In experiments on AlP (F-43m), the band gap is 2.45 eV (300 K, indirect).
Q: What does GW (G₀W₀@PBE) give for zinc-blende aluminum phosphide in F-43m?
A: The calculated band gap is 2.4 eV.

Q: What does rev-vdW-DF2 give for CoV2Se4 in C2/m?
A: The density of states within about 0.2 eV of the Fermi level is 0.755 states/eV per atom.

Task: estimate the PET-OMat-S (machine-learned potential) result for Co3Sn2 in R-3m.
Answer: volume 15 Å³ per atom

Task: estimate the LDA result for orthorhombic ordered Zr0.5Ti0.5Si in Pmc21 (-1% uniaxial strain along [100]).
Answer: volume 16 Å³ per atom